First-principles data

[r2SCAN+rVV10] C7H6Br2N4Zn (P2_1/c, monoclinic): electron density of states mass = 14 m_e, effective density of conduction states at 300 K = 1.3e+21 per cm³, distance to the next conduction band = 0.00 eV, hole mass = 3.7 m_e, hole density of states mass = 8.8 m_e, effective density of valence states at 300 K = 6.5e+20 per cm³
[r2SCAN+rVV10] RbCaInCl6 (P-31c): electron density of states mass = 1.0 m_e, effective density of conduction states at 300 K = 2.5e+19 per cm³, distance to the next conduction band = 0.06 eV, hole mass = 22 m_e, hole density of states mass = 26 m_e, effective density of valence states at 300 K = 3.3e+21 per cm³
[r2SCAN] Na3Cr3SiSe8 (R-3m): electron density of states mass = 0.58 m_e, effective density of conduction states at 300 K = 1.1e+19 per cm³, distance to the next conduction band of its spin = 0.49 eV, hole mass = 0.86 m_e, hole density of states mass = 1.7 m_e, effective density of valence states at 300 K = 5.6e+19 per cm³
[r2SCAN+rVV10] NaPuBr6 (R-3, rhombohedral): electron density of states mass = 24 m_e, effective density of conduction states at 300 K = 2.9e+21 per cm³, distance to the next conduction band of its spin = 0.03 eV, hole mass = 6.0 m_e, hole density of states mass = 5.7 m_e, effective density of valence states at 300 K = 3.5e+20 per cm³